DFT results

At the r2SCAN+rVV10 level, a LiPd(10$\bar{1}$1)/SrMg$_{2}$Sb$_{2}$(0001) stack (remark: this method failed a lab check: work of separation) shows a separation work of 1.41 J/m^2.

At the r2SCAN+rVV10 level, Ir(111) in contact with CaSnO$_{3}$(001) (orthorhombic perovskite type) shows an interfacial separation of 1.90 angstrom.